Calculated properties

We ran r2SCAN on Mn diffusion along the Σ13 (510)[001] symmetric tilt grain boundary in fcc Cu (remark: this method missed its lab check) and found that its energy of the substitutional Mn above the most stable state of Mn there is 0.00 eV, its energy of the pair of substitutional Mn and a vacancy on Cu sites above the most stable state of Mn there is 0.32 eV and its energy of the Mn interstitial or interstitialcy above the most stable state of Mn there is 0.42 eV.
We ran LC-ωPBE-D3(BJ)/SMD//B3LYP-D4 with no outer waters on the aqueous conversion of [Ni(H2O2)(O2)(H2O)4]⁺ (octahedral, quartet, ligand bound by 1 O and 1 OH, protonated at O and coordinated O) to [Ni(H2O2)(O2)(H2O)3]⁺ (square pyramidal, doublet, ligand bound by 1 O and 1 OH, protonated at O and coordinated O) (balanced by liquid water; ligand, in any protonation state: peroxide) (remark: not checked against measurements; a ligand is largely a radical, so the oxidation state is only formal) and found that its standard Gibbs energy change at 25 °C is 47.3 kJ/mol.
When the Ti-O pair (Ti on Ru's site and interstitial O) in Ru (P63/mmc) (96-site supercell, 2.74 Å apart, sharing 3 host neighbours, O beside 4 Ru) is calculated with RPBE on rescaled r2SCAN geometries (remark: not checked against measurements; may not be converged with the k-mesh), the binding energy (positive if they attract) is 0.051 eV.
We ran optB88-vdW//rev-vdW-DF2 on CH3OH/C54-TiSi2(131) (Si/Ti-terminated, axis convention a < b < c) (remark: the same calculation in rev-vdW-DF2 missed its lab check on binding energies) and found that its harmonic free energy of adsorption at 10 Pa (200 °C) is -0.17 eV, its harmonic free energy of adsorption at 10 Pa (300 °C) is 0.06 eV and its harmonic free energy of adsorption at 10 Pa (400 °C) is 0.29 eV.
When randomly placed Ti atoms on Ni sites in nickel monosilicide (Pnma) (6.2 defects per 100 lattice sites, i.e. 12% of the Ni sublattice) is calculated with LDA on PBEsol geometries (remark: a cell changed shape, which a film might not allow), the density of states at the Fermi level is 0.40 states/(eV atom).
When Mg on the Ge site (Mg_Ge) in alpha-quartz germanium dioxide (P3_121) (total magnetization 4 μB (charge +2) and 3 μB (charge +1), defect in a metastable atomic configuration at charges +2 and +1) is calculated with r2SCAN (remark: the same atoms are lower as another defect; one charge would lose its carrier to a band; from an extrapolated curve; such values missed their lab check), the relaxation energy (charge +2, from the geometry of charge +1) is 0.56 eV and the Huang Rhys factor (charge +2, from the geometry of charge +1) is 18.
We ran binary-encounter-Bethe (BEB) theory on G0W0 levels//ωB97X-D3(BJ) on gaseous Bi(SH)3 (name: tris(sulfanyl)bismuth) (remark: not checked against measurements) and found that its total electron-impact ionization cross section at 70 eV is 18.1 Å², its total electron-impact ionization cross section at 100 eV is 16.6 Å², its total electron-impact ionization cross section at 200 eV is 12.1 Å², its total electron-impact ionization cross section at 500 eV is 6.64 Å² and its total electron-impact ionization cross section at 1000 eV is 3.91 Å².
When a Si dangling bond (backed by three C) with added H (charge +1; spin moment 1 μB; 0.5 Å into the amorphous SiO2 from the interface; nearest its centre are H at 0.7 Å, Si at 0.7 Å and O at 2.0 Å) in a stack of SiO2 on 4H-SiC(1-100) is calculated with PBEsol on HSE06 geometries (remark: atoms' shifts narrowly missed their lab check; one small model of the interface; the defect has rebonded away from its first site), the initial-state Si 2p binding-energy shift caused by the defect (one atom 0.7 Å from the defect's centre) is 1.71 eV, the initial-state O 1s binding-energy shift caused by the defect (one atom 2.0 Å from the defect's centre) is 3.27 eV, the initial-state C 1s binding-energy shift caused by the defect (one atom 2.2 Å from the defect's centre, the lower in value of 2 sorts there) is 0.74 eV, the initial-state C 1s binding-energy shift caused by the defect (one atom 2.2 Å from the defect's centre, the higher in value of 2 sorts there) is 0.87 eV, the initial-state O 1s binding-energy shift caused by the defect (one atom 2.8 Å from the defect's centre) is 0.50 eV and the initial-state Si 2p binding-energy shift caused by the defect (mean over 2 atoms 2.9 Å from the defect's centre) is 0.58 eV.
When an H atom (neighbours Ga at 1.56 Å (which has 3 O); nearest O at 2.81 and 2.85 Å) at an O vacancy holding one H (charge 0; as H on metal; the missing O was bonded to 2 In and 1 Ga; nearest metals In at 2.1 Å, Ga at 2.2 Å, In at 2.4 Å, Zn at 3.8 Å and In at 3.9 Å) in amorphous In-Ga-Zn oxide (In:Ga:Zn = 10:1:1) is calculated with HSE06 on r2SCAN geometries (remark: a learned potential made the glass; it may ionize in a larger cell; this form is never the stable one in HSE06), the net s spin on the atom (in its PAW sphere) is 0.012 electrons.
When the reaction AlH(CH3)2* → AlH(CH3)* + CH3* on Al-terminated Al3Ti(110) precovered with 3.6 N(CH3)2 per nm² (1.4 nm² cell) is calculated with harmonic transition-state theory on rev-vdW-DF2 (remark: this method missed its lab check on clean surfaces' barriers; the saddle has no imaginary mode on a rigid slab; the layer rearranges into a higher form than its reference, and a lower one may exist; any barrier to entering the layer is left out), the log10 of the reaction probability per collision from the gas (300 °C, if the layer doesn't block it) is 0.0.
When the complex formed by Ge on the Si site and a Na interstitial defect (Ge_Si–Na_i) in quartz (silica) (P3_221) (charge 0, spin 1/2, about C1 symmetry, nucleus: O with 1 Si at 1.59 Å and 1 Ge at 1.82 Å, 1.82 Å from the atom with the most spin) is calculated with r2SCAN on HSE06 geometries (remark: this charge is never the stable one; in a test radical the isotropic part was over 25% off the all-electron value), the isotropic ¹⁷O hyperfine coupling a is -133 MHz and the axial ¹⁷O hyperfine coupling b (A∥ = a + 2b) is -28.3 MHz.
We ran ωB97X-D3(BJ) on the gas-phase reaction of the precursor Ir(hfac)(CO)2 with the co-reactant SiH2Cl2, giving Ir(SiH2Cl)(hfac)Cl(CO)2 by oxidative addition (hfac: hexafluoroacetylacetonate) and found that its Hirshfeld charge on the Ir in the product is 0.20 e.
When a Si atom (bonded to 4 O at 1.61 to 1.64 Å; 3.5 Å from the defect's centre; 2.4 Å into the amorphous SiO2 from the interface) at interstitial H (charge +1; 2.0 Å into the amorphous SiO2 from the interface) in a stack of all-amorphous ZrO2-on-SiO2 stack is calculated with r2SCAN ΔSCF on HSE06 geometries (remark: atoms' shifts narrowly missed their lab check; one small model of the interface; the frozen core made Si's shifts 12% too large in test molecules), the core-level Si 2p binding-energy shift (relative to the mean line inside the amorphous SiO2 without the defect) is -0.02 eV.
We ran r2SCAN on HSE06 geometries on Ta on Si's site in 4H-SiC (P63mc) (4H polytype, charge 0, spin 1/2, on the quasi-cubic site of Si, about C1 symmetry, nucleus: Ta with 5 C at 2.02 to 2.92 Å, part of the defect and with the most spin) (remark: transition-metal guests' couplings missed their lab check; not fully relaxed; the orbital term is left out, and may be large; the isotropic part lacks core polarization; in a test radical the isotropic part was over 25% off the all-electron value) and found that its axial ¹⁸¹Ta hyperfine coupling b (A∥ = a + 2b) is -36.2 MHz.
When an O atom (bonded to 1 In, 1 Ga and 1 Zn at 1.91 to 2.14 Å) in amorphous In-Ga-Zn-O (In:Ga:Zn = 2:3:1) (quenched sample no. 7, free of defects) is calculated with HSE06 on r2SCAN geometries (remark: such values missed their lab check; a learned potential made the glass), the quadrupole coupling C_Q of ¹⁷O is 3.11 MHz.
When H_i point defect near the interface of a-HfO2 on a-In2O3 (3.4 Å from interface 1 in a-HfO2, bonded to 1 O for q = +1 and to 2 Hf for q = -1) is calculated with HSE06 (remark: one site in one model; not converged with the cell's size; its depth differs with its charge; this method missed its lab check), the effective correlation energy U (charge 0) is -5.23 eV.